Task: estimate the HSE06 result for a Se-for-N substitution (Se_N) in monoclinic ZnCN2 (C2) (1 in 16).
Answer: energy of substitution 2.4 eV

Q: What does HSE06 give for a Sn-for-Ru substitution (Sn_Ru) in rhombohedral RuBiF6 (R-3) (1 in 4) (remark: doubtful: it includes the strain energy of another functional's geometry)?
A: The energy of substitution is -1.0 eV.

Task: estimate the LDA result for an Al-for-Ga substitution (Al_Ga) (site 3 of 4) in hexagonal Ga4SeS3 (P-6m2) (1 in 32) (remark: doubtful: it includes the strain energy of another functional's geometry).
Answer: energy of substitution -0.5 eV

Q: What does WC give for a Na-for-Ti substitution (Na_Ti) in C15 Co2Ti (Fd-3m) (1 in 8) (remark: doubtful: it includes the strain energy of another functional's geometry)?
A: The energy of substitution is 3.1 eV.